Simulation summary

At the r2SCAN meta-GGA level, Zn substituting for In in InAl3PAs3 in Pmm2 (1 in 4) (remark: doubtful: the moment doesn't fit the electron count, so bands are partly filled on this k-mesh) shows a total spin moment m_s of the cell of 0.638 μ_B and a largest single-site spin moment (m_max) of 0.072 μ_B.
At the DFT-LDA level, the In_Ta defect in trirutile Ta2NiO6 (1 in 8) shows a total spin moment m_s of the cell of 5.977 μ_B and a largest single-site spin moment (m_max) of 1.477 μ_B.
At the MGGAC level, the Ti_Ga defect in VGa3O7 in R3m, rhombohedral (1 in 9) shows a total spin moment m_s of the cell of 0.984 μ_B and a largest single-site spin moment (m_max) of 0.905 μ_B.
At the DFT (PBEsol) level, V substituting for Si (site 1 of 2) in SiO2 in C2/c (4.17% V) shows a total spin moment m_s of the cell of 1 μ_B and a largest single-site spin moment (m_max) of 0.748 μ_B.
At the rVV10 level, Te substituting for Br in CuH6N2Br in C2/c (25% Te) shows a total spin moment m_s of the cell of 1 μ_B and a largest single-site spin moment (m_max) of 0.242 μ_B.
According to r2SCAN+rVV10, Mg11MnB4N12 in Amm2 (far pair) has a total spin moment m_s of the cell of 10 μ_B and a largest single-site spin moment (m_max) of 3.934 μ_B.
According to rVV10, the Al_Ge defect (site 1 of 3) in CaGe3S4 in Pm, monoclinic (8.33% Al) (remark: doubtful) has a total spin moment m_s of the cell of 0.333 μ_B and a largest single-site spin moment (m_max) of 0.041 μ_B.
At the r2SCAN meta-GGA level, Hf substituting for Sc in ScCo in Pm-3m (1 in 16) (remark: doubtful: the moment doesn't fit the electron count, so bands are partly filled on this k-mesh) shows a total spin moment m_s of the cell of 4.112 μ_B and a largest single-site spin moment (m_max) of 1.028 μ_B.
At the DD-r2SCANH level, a neutral P vacancy in SrInP in P3m1 (27-atom cell) shows a total spin moment m_s of the cell of 1 μ_B and a largest single-site spin moment (m_max) of 0.058 μ_B.
According to vdW-DF-cx, the Se_Cl defect in SrH12O6Cl2 in P321, trigonal (1 in 4) has a total spin moment m_s of the cell of 1 μ_B and a largest single-site spin moment (m_max) of 0.509 μ_B.
At the DFT (PBEsol) level, V substituting for Cd in chalcopyrite CdGeP2 in I-42d (10% V) shows a total spin moment m_s of the cell of 3 μ_B and a largest single-site spin moment (m_max) of 1.976 μ_B.
At the r2SCAN meta-GGA level, the Nb_Se defect in beta-InSe (1 in 16) shows a total spin moment m_s of the cell of 1 μ_B and a largest single-site spin moment (m_max) of 0.809 μ_B.
At the SOGGA level, the neutral V_Sn defect in Sn2MnBa3O9 in P-3m1, trigonal (30-atom cell) (remark: doubtful: the moment doesn't fit the electron count, so bands are partly filled on this k-mesh) shows a total spin moment m_s of the cell of 5.443 μ_B and a largest single-site spin moment (m_max) of 2.601 μ_B.
At the r2SCAN meta-GGA level, a neutral Ca vacancy in NaCaCrH6 in F-43m (36-atom cell) shows a total spin moment m_s of the cell of 9.999 μ_B and a largest single-site spin moment (m_max) of 2.578 μ_B.
According to DFT-LDA, the neutral V_O defect (next to 1 Ni and 2 Ti) in Ti2NiO5 in Cmcm, orthorhombic (48-atom cell) has a total spin moment m_s of the cell of 10 μ_B and a largest single-site spin moment (m_max) of 1.415 μ_B.
At the r2SCAN meta-GGA level, the As_S defect (next to 2 Cd and 2 Zn) in Zn3CdS4 in P-4m2, tetragonal (12.5% As) (remark: doubtful) shows a total spin moment m_s of the cell of 0.354 μ_B and a largest single-site spin moment (m_max) of 0.118 μ_B.
At the r2SCAN meta-GGA level, vanadium substituting for Ti (site 2 of 2) in TiCrAgS4 in P2, monoclinic (1 in 4) shows a total spin moment m_s of the cell of 13 μ_B and a largest single-site spin moment (m_max) of 2.827 μ_B.
At the r2SCAN meta-GGA level, C substituting for N (site 3 of 4) in In6N4PAs in P3m1 (1 in 12) (remark: doubtful) shows a total spin moment m_s of the cell of 0.126 μ_B and a largest single-site spin moment (m_max) of 0.046 μ_B.
At the r2SCAN+D3(BJ) level, the Mg_Ti defect in ilmenite-type TiZnO3 (1 in 8) shows a total spin moment m_s of the cell of 2 μ_B and a largest single-site spin moment (m_max) of 0.213 μ_B.
At the LDA+U level, the Se_O defect (site 1 of 2) in TaInNi2O6 in R3, rhombohedral (1 in 24) shows a total spin moment m_s of the cell of 0.000 μ_B and a largest single-site spin moment (m_max) of 1.742 μ_B.
At the vdW-DF-cx level, the C_O defect (5-fold site) in YAP (AlYO3) (1 in 24) shows a total spin moment m_s of the cell of 2 μ_B and a largest single-site spin moment (m_max) of 0.722 μ_B.
At the LAK level, the Re_Si defect in akimotoite (MgSiO3) in R-3, rhombohedral (1 in 8) shows a total spin moment m_s of the cell of 3 μ_B and a largest single-site spin moment (m_max) of 2.609 μ_B.
According to DFT (PBEsol), the neutral V_Pd defect (next to 3 Cu, 1 Ni and 8 Pd) in CuNiPd6 in C2/m, monoclinic (32-atom cell) (remark: doubtful) has a total spin moment m_s of the cell of 8.627 μ_B.
According to r2SCAN meta-GGA, the Mn_Nb defect (3-fold site) in hexagonal perovskite Nb4Ba5O15 (1 in 4) has a total spin moment m_s of the cell of 2 μ_B and a largest single-site spin moment (m_max) of 1.816 μ_B.